DFT results

Task: estimate the HSE06-D3(BJ)//r²SCAN+rVV10 result for the etch step (*O)SiF3 + CH3F(g) → *OCH3 + SiF4(g) (CH3F breaking the last Si-O back bond; once the site has reacted with 1 HF) on α-quartz SiO2(0001) with 9.7 geminal silanols per nm² (1.44 nm² cell).
Answer: calculated band gap of the thin slab before the reaction step, including surface states 7.45 eV, slab HOMO energy vs. vacuum before the reaction step -9.12 eV and pre-reaction lowest unoccupied energy level of the slab with respect to vacuum -1.67 eV